At the r2SCAN meta-GGA level, BaAl$_{2}$P$_{4}$O$_{14}$ in P$\bar{1}$ shows an average atomic basin volume of barium from Bader analysis of 24.8 Å3, an average atomic basin volume of aluminum from Bader analysis of 3.2 Å3, an average atomic basin volume of phosphorus from Bader analysis of 2.7 Å3 and an average atomic basin volume of oxygen from Bader analysis of 15.1 Å3.

According to r2SCAN meta-GGA, Al$_{3}$EuCaO$_{7}$ in P2$_{1}$ has a density of states effective mass for electrons of 13 m_e, an effective conduction band density of states (300 K) of 1.2e+21 cm^-3, an energy separation to the next conduction band of the same spin of 0.00 eV, a spin splitting between the conduction band edges of 3.91 eV, a m$_{h}$ of 11 m_e and a hole DOS mass m$_{dh}$ of 7.4 m_e.

According to r2SCAN+rVV10, GaLaBa$_{2}$Te$_{5}$ in P$\bar{1}$ has a calculated energy band gap of 1.37 eV.

At the r2SCAN+rVV10 level, In$_{2}$CuAsTe$_{2}$ in I$\bar{4}$m2 shows a Pugh's ratio B/G of 2.31, a longitudinal sound velocity of 3.82 km/s, a shear sound velocity of 2.00 km/s, a mean sound velocity v$_{m}$ of 2.24 km/s, a T$_{Debye}$ of 216 K and a minimum lattice thermal conductivity of 0.46 W m-1 K-1.

At the r2SCAN meta-GGA level, Ra3EuTa2O9 in P-3m1 shows a V/N of 15.7 Å^3/atom.

According to r2SCAN meta-GGA, ZnRh$_{2}$V in Pmmm has a Zn quadrupolar coupling magnitude of 1.80 MHz and a Zn NQR frequency ν$_{NQR}$ (highest line) of 0.522 MHz.

At the r2SCAN+rVV10 level, AcAgTeSe in R-3m shows an average atomic basin volume of silver from Bader analysis of 24.1 Å3, an average atomic basin volume of actinium from Bader analysis of 26.0 Å3, an average atomic basin volume of tellurium from Bader analysis of 38.9 Å3 and an average atomic basin volume of selenium from Bader analysis of 35.6 Å3.

At the HSE06 hybrid DFT level, PtSc6S4 in Cmcm shows a calculated energy band gap of 0.00 eV.